Calculated properties

1. thermal ALD of MoSi2 on Mo/Si-terminated tetragonal MoSi2(110) from Mo(N(CH3)2)4, then SiH3CH3, doses: 10 Pa for 2 s then 100 Pa for 10 s, with 5 s purges: a mean-field microkinetic model on r2SCAN+rVV10//rev-vdW-DF2 (worse than guessing on published processes) (remark: this model missed its lab check; growth from the precursor alone may be false; the model has no sink for the precursor's carbon, so any that stays limits growth; saturation is unsure, as dense layers rebuild the surface; no growth of MoSi2, with solid C favoured; that may be false, as this functional puts deposition too far uphill) net Mo GPC at 100 °C 0.00 atoms/nm², net Si GPC at 100 °C 0.00 atoms/nm², net Mo GPC at 200 °C 0.0051 atoms/nm², net Si GPC at 200 °C 0.010 atoms/nm²